Calculated properties

crystal	symmetry	case	theory	remark	result
amorphous mixed oxide of indium, gallium and zinc in the atomic proportions 3:1:1	-	In atom (with a share of the trapped electrons; neighbours O at 2.07, 2.27, 2.30 and 2.46 Å; nearest metal Zn at 2.55 Å; 1.92 Å from the defect) at an O vacancy holding one H (charge -1; as H on metal; the missing O was bonded to 2 In and 2 Zn; nearest metals Zn at 1.7 Å, In at 1.9 Å, Zn at 2.2 Å, In at 2.4 Å and Zn at 3.3 Å)	r2SCAN meta-GGA	a learned potential made the glass; it may ionize in a larger cell; metals trap two of the electrons, and in HSE06 such forms are almost never as stable as charge +1	increase in s-electron count within the atomic sphere relative to the same atom without the defect 0.20
amorphous Ga-Zn-O with Ga:Zn = 1:2	-	O atom (bonded to 2 Ga and 2 Zn at 1.91 to 2.24 Å), quenched structure 7, no defects	LAK on r²SCAN geometries	such values missed their lab check; a learned potential made the glass; the sign means little, as η is near 1	¹⁷O quadrupole coupling constant (C_Q) -3.59 MHz
amorphous mixed oxide of indium, gallium and zinc in the atomic proportions 2:2:1	-	O atom (neighbours Ga at 1.84 Å (which has 4 O), Ga at 1.88 Å (4 O), In at 2.14 Å (6 O)), defect-free, melt-quenched sample 8, broadened by 1 eV, energy scale aligned to the experimental peak of ZnO	r²SCAN with half a core hole	not checked against measurements; a learned potential made the glass	O K-edge σ_abs at peak 1 of 2 1.04 Mb; peak absorption cross section at the oxygen K edge (2nd peak out of 2) 1.19 Mb
ZnTe (F-43m) with Na on 1.56% of the Zn sites (2.8×10²⁰ cm⁻³)	-	periodic array of neutral dopants, at the undoped r2SCAN+rVV10 lattice, no spin-orbit coupling	LAK on r²SCAN geometries	not checked against measurements	energy of the L valley above the CBM (undoped) 0.255 eV; doping-induced shift of the L valley relative to the conduction band edge 0.002 eV
gas-phase oxidative addition TaHCp2 + HF → TaH2Cp2F	-	-	ωB97M-V//ωB97X-D3(BJ)	this method missed its lab check on transition metals' reaction enthalpies; strong spin-orbit coupling is left out	ΔrH(298 K) -178.6 kJ/mol; ΔrG(100 °C, 1 bar) -119.2 kJ/mol; ΔrG(200 °C, 1 bar) -103.3 kJ/mol; ΔrG(300 °C, 1 bar) -87.3 kJ/mol; ΔrG(400 °C, 1 bar) -71.4 kJ/mol
diffusion of the Ru self-interstitial along the coincidence interface of RuAl(110) with O-terminated α-quartz SiO2(0001)	-	matched at 10:6 surface cells, rotated by 0°, SiO2 strained by 1.1% and -1%	RPBE	the same calculation in r2SCAN missed its lab check; an idealized interface; the defect's lowest form includes an antisite, and might come apart; a path might leave an antisite behind; not relaxed in its magnetic state; the interface was relaxed in a higher electronic state	migration activation energy Ea,m parallel to [001] 2.05 eV; migration activation energy Ea,m parallel to [1-10] 2.05 eV; lowest-direction migration energy relative to bulk 1.99 eV; migration barrier in the easiest direction minus the bulk's, plus the segregation energy -1.98 eV
ligand release Al(N(CH3)2)(C2H5)* → Al(C2H5)* + N(CH3)2* on the Al-terminated D023 ZrAl3(110) slab	-	-	rev-vdW-DF2	-	length of the breaking Al-N bond in the transition state 3.10 angstrom; imaginary frequency of the transition state (magnitude, rigid slab) 113 cm-1; net adsorbate charge at the transition state from Bader analysis -0.81 e; zero-point energy correction to the forward activation energy -0.04 eV
amorphous In-Ga-Zn oxide (In:Ga:Zn = 5:1:3)	-	Zn atom (bonded to 3 O; to 4 O without the defect; 1.70 Å from the defect) at an O vacancy with one H 3.0 Å away (charge -1; as H on metal; the missing O was bonded to 1 Ga and 2 Zn; the metals nearest to the vacant site are Ga at 1.6 Å, Zn at 1.7 Å, Zn at 2.0 Å, Zn at 3.0 Å and Zn at 3.2 Å)	HSE06 on r²SCAN geometries	such values missed their lab check; a learned potential made the glass; it may ionize in a larger cell; metals trap two of the electrons, and in HSE06 such forms are almost never as stable as charge +1	⁶⁷Zn NQCC (C_Q) -10.7 MHz
amorphous mixed oxide of indium, gallium and zinc in the atomic proportions 1:3:6	-	42 Zn atoms, quenched structure 7, no defects	r²SCAN with semicore states	such values missed their lab check; a learned potential made the glass	mean absolute ⁶⁷Zn quadrupolar coupling constant C_Q over all sites 21.8 MHz; mean absolute value of C_Q (e²qQ/h) for ⁶⁷Zn in the 38 ZnO4 polyhedra 21.1 MHz; mean absolute value of C_Q (e²qQ/h) for ⁶⁷Zn in the 3 ZnO5 polyhedra 16.5 MHz
interstitial H atom near the interface of a Si2N2O layer on Si(001)	-	depth of 0.8 Å in amorphous Si2N2O from interface 1, 1 Si neighbor(s) in charge state +1, 1 Si neighbor(s) in charge state -1	TASK	one site in one model; includes a wider rearrangement of the stack; the same calculation in HSE06 missed its lab check	Fermi energy relative to the Si VBM at which charge states +1 and 0 are equally stable 0.47 eV; Fermi energy relative to the Si VBM at which charge states 0 and -1 are equally stable 0.62 eV
step Si2H6* → SiH3SiH2* + H* on Cp-precovered CoSi(100) (Co/Si termination, 1.9 Cp nm⁻²)	-	supercell area of 1.56 nm²	harmonic transition-state theory on rev-vdW-DF2	this method missed its lab check on clean surfaces' barriers	log10 kb (s⁻¹ per site, unit coverages) at 300 °C 7.4; log10 of the probability of reaction per impinging gas molecule at 300 °C, provided the layer does not block it 0.0
monoclinic Ga2O3	-	calcium-nitrogen pair (Ca(Ga)–N(O)), charge +3, spin 1/2, on the O site with 3 Ga at a mean 1.91 Å and the Ga site with 6 O at a mean 2.00 Å, about C1 symmetry, nucleus: Ga with 4 O at 1.77 to 2.02 Å, 2.6 Å from the atom with the most spin	HSE06 hybrid DFT	the isotropic part lacks core polarization	Fermi contact term for ⁶⁹Ga 60.7 MHz; anisotropic part (A∥ − a_iso)/2 of the ⁶⁹Ga hyperfine interaction 5.66 MHz
rock-salt MgO	-	gallium-titanium pair (Ga(Mg)–Ti(Mg)), ground-state structure at each charge state q	r2SCAN meta-GGA	not checked against measurements	ΔV_rel (q = +1, EF = EV) 3.5 Å3; charge-state +1 relaxation volume, Fermi level pinned to the conduction band edge 13.3 Å3
6-atom nickel cluster supported on the bare (10-10) surface of wurtzite ZnO	-	most stable configuration found, no reaction with the surface	rev-vdW-DF2	the same calculation in r2SCAN+rVV10 missed its lab check; the program warned about an electronic state	per-atom atomization energy of the supported cluster, to free atoms and the bare surface 3.50 eV
interstitial oxygen near the interfaces of a HfO2/SiO2 bilayer dielectric on Si(001)	-	0.1 Å into the amorphous SiO2 from interface 2, the first interface of SiO2 with HfO2, bonded to 1 Hf + 1 O + 1 Si at charge 0, bonded to 1 Hf + 1 Si at charge -2	r2SCAN meta-GGA	one site in one model; one charge is only metastable; its depth differs with its charge; the same calculation in HSE06 missed its lab check	Fermi energy relative to the Si VBM at which charge states 0 and -1 are equally stable -0.89 eV
ZrSi2	Cmcm	(001) surface, C49 structure, axes c < a < b, 18.3 Å slab, relaxed in the 1×1 cell, cut between atomic planes 1.83 Å apart, with Zr and Si outermost on both sides, for the Zr atom 0.20 Å below the outermost atom	r2SCAN meta-GGA	-	atomic displacement along the outward surface normal from the bulk-truncated position -0.07 angstrom; lateral displacement relative to the bulk-terminated position 0.01 angstrom; net Bader charge 1.42 e; minimum Zr-Si distance 2.667 angstrom
initially bare ZrN(100), after replacing 2.4 N per nm² by 3 Cl each	-	reaction N(surface) + 3 HCl(g) → 3 Cl(surface) + NH3(g), 0.84 nm² supercell	rev-vdW-DF2//r²SCAN+rVV10	not checked against measurements	mean reaction energy between zero coverage and this coverage -3.83 eV; mean reaction energy between 1.2 nm⁻² and this coverage -3.38 eV
amorphous In-Zn-O with In:Zn = 1:1	-	O atom (bonded to 2 In and 2 Zn; 3.89 Å from the defect) at interstitial H (charge -1; as a hydroxyl; nearest metals In at 2.5 Å, In at 2.7 Å, In at 2.8 Å, In at 2.8 Å and In at 3.1 Å)	r2SCAN meta-GGA	not checked against measurements; a learned potential made the glass; it may ionize in a larger cell; metals trap two of the electrons, and in HSE06 such forms are almost never as stable as charge +1; without the cell's charged background, about 0.2 eV higher per unit of positive charge; with the core hole its sign may differ	initial-state oxygen 1s core-electron binding energy minus its mean value in the film without defects 0.03 eV; change in the atom's initial-state O 1s binding energy on introducing the defect 0.08 eV
aqueous cleavage of the Si-O bond of Si(CH3)(OH)2-OSiH3 (a cluster model of a low-k organosilicate) by water (helped by F⁻)	-	3 added explicit waters, c(etchant) = 1 mol/L, along the associative path	ωB97M-V/SMD//B3LYP-D4	this method missed its lab check; no saddle was found, so a constrained structure stands in for it	relative electronic energy of TS1 (Si–O formation and H transfer, separated reactants set to zero) 16.5 kJ/mol
reaction [As(H2PO4)(OH)2] + H3PO4 ⇌ [As(H2PO4)2(OH)] + H2O in aqueous solution	-	ligand, in any protonation state: phosphate	PBE0-D3(BJ)/SMD//B3LYP-D4 with no outer waters	not checked against measurements, and ωB97M-V/SMD's mean absolute error on binding constants is 9.3 log units	log K value for the reaction at 25 °C 0.9
AlN(10-10) with all Al on-top sites singly occupied by NH2 and all N on-top sites by H	-	band of the N-H stretch of hydrogen-bonded NH2 bonded to Al (one mode per cell) at the reacting site before the step N-H* + N-Hf(NH2)3* → (N)2Hf(NH2)2* + NH3 (earlier: HfCl4 binds at N-H and loses Cl as HCl, then NH3 replaces the grafted group's Cl with NH2, releasing HCl (three times)), 0.9 nm² surface cell	r²SCAN+rVV10	rough for a hydrogen-bonded group	Morse estimate of the anharmonic vibrational wave number 3216 cm-1
reaction Al(CH3CH(CH2)CH3)2(Me-amd)* → Al(CH3CH(CH2)CH3)(Me-amd)* + CH3CH(CH2)CH3* on Al-terminated θ-CuAl2(001)	-	Me-amd: N,N'-dimethylacetamidinate	harmonic transition-state theory on rev-vdW-DF2	this method missed its lab check on barriers	log10 of the reactive uptake coefficient per gas-surface collision at T = 300 °C -0.1
a-InGaZnO4 (cooling rate 270 K/ps)	-	O atom (neighbours Ga at 1.80 Å (which has 4 O), Zn at 2.00 Å (5 O), In at 2.11 Å (6 O)), defect-free, melt-quenched sample 7, broadened by 1 eV, energy scale aligned to the experimental peak of ZnO	r²SCAN with a full core hole	such values missed their lab check; a learned potential made the glass	O K-edge XANES onset energy at σ = 0.25 Mb 531.83 eV; centre of gravity of the oxygen K-edge X-ray absorption spectrum over 528–548 eV 538.39 eV; location of the 1st of 3 maxima in the O K-edge absorption cross-section 534.3 eV; absorption peak position E_peak at the O K edge (peak 2 of 3) 538.5 eV; O K-edge XANES peak position (peak 3 of 3) 541.1 eV
AlI3* → AlI2* + I* on the Al-terminated Al3Ti(110) surface with 3.6 CH3CH(CH3)O/nm² preadsorbed	-	supercell area of 1.4 nm²	optB88-vdW//rev-vdW-DF2	the same calculation in rev-vdW-DF2 missed its lab check on clean surfaces' barriers; the layer rearranges into a higher form than its reference, and a lower one may exist; an adsorbed state may be short-lived; it may split as it lands; the saddle has no imaginary mode on a rigid slab	forward barrier Ea,fwd, referenced to the adsorbed reactant 0.06 eV
bare (-111) surface of monoclinic HfO2	-	C atom (in C6H4N3; bonded to N and 2 C; one of 2 alike) of reacted benzotriazole (split into C6H4N3 (on Hf) and H (on O)), adsorbed at an areal density of 0.76/nm²	PBEsol ΔSCF on r²SCAN+rVV10 geometries	not checked against measurements; other products may be lower	core-level C 1s binding-energy shift (relative to C bonded to N and 2 C in gaseous benzotriazole, a mean over 2 such atoms) -1.25 eV
Pt2Al3	No. 164	unsupported nanowire of diameter 1.25 nm with its axis along [0001], made, 40 atoms/cell, cell formula Al24Pt16, 300 K, I ∥ wire axis	PBEsol on rescaled r²SCAN geometries	not checked against measurements	ballistic conductance Gb with EF shifted by -0.2 eV 8.32 G₀; ballistic conductance Gb with EF shifted by -0.1 eV 7.11 G₀; ballistic conductance Gb with EF shifted by +0.1 eV 7.88 G₀; ballistic conductance Gb with EF shifted by +0.2 eV 7.07 G₀
rutile SnO2	No. 136	gallium on the tin site (Ga(Sn)), q = +1	r2SCAN meta-GGA	-	Ga–O distance (4th nearest O atom) 1.99 angstrom; spring constant along the line from gallium to the 4th closest oxygen atom 3.7 eV/Å²; Ga–O distance (5th nearest O atom) 2.04 angstrom; spring constant along the line from gallium to the 5th closest oxygen atom 1.8 eV/Å²; Ga–O distance (6th nearest O atom) 2.28 angstrom; spring constant along the line from gallium to the 6th closest oxygen atom 0.6 eV/Å²
S_O substitutional defect near the interface of amorphous HfO2 on 1L MoS2	-	1.4 Å into the amorphous HfO2 from interface 2, at a site bonded to 4 Hf, Fermi level at the VBM of monolayer MoS2, against orthorhombic S8 and O2 molecules	HISS	one site in one model; includes a wider rearrangement of the stack; not converged with the cell's size; not checked against measurements	E_f (q = +2) 1.00 eV
CH3NCCH2 adsorbed on Al/Cu-terminated η2-CuAl(001) (axes b < c < a)	-	-	rev-vdW-DF2	-	shortest interfacial C–Al bond, adsorbate C to surface Al 2.06 angstrom; shortest interfacial N–Al bond, adsorbate N to surface Al 1.95 angstrom; maximum C-H bond length within the adsorbate 1.11 angstrom; C–C bond length in the adsorbate 1.44 angstrom; maximum C-N bond length within the adsorbate 1.47 angstrom
amorphous mixed oxide of indium, gallium and zinc in the atomic proportions 3:2:1	-	O atom (bonded to 3 In and 1 Ga; 2.94 Å from the defect) at interstitial H (charge -1; as H on metal; nearest metals In at 1.8 Å, Ga at 2.5 Å, Zn at 2.7 Å, In at 3.0 Å and Ga at 3.1 Å)	HSE06 on r²SCAN geometries	such values missed their lab check; a learned potential made the glass; usually not the lowest form at this charge	¹⁷O quadrupole coupling constant (C_Q) 1.08 MHz
ZrSiO4	I41/amd	vacancy of O next to a vacancy of O, charge -1, spin 1/2, about C2 symmetry	HSE06 hybrid DFT	this charge is never the stable one	total spin population on the O atoms 0.20 electrons; total spin population on the Si atoms 0.03 electrons; total spin population on the Zr atoms 0.77 electrons
gas-phase insertion reaction of SiHCl with WCl5 giving W(SiHCl2)Cl4	-	-	PW6B95-D3(BJ)//ωB97X-D3(BJ)	the same calculation in ωB97M-V missed its lab check on transition metals' reaction enthalpies; strong spin-orbit coupling is left out; the bond is only partly broken in the product	ΔrH(298 K) -220.4 kJ/mol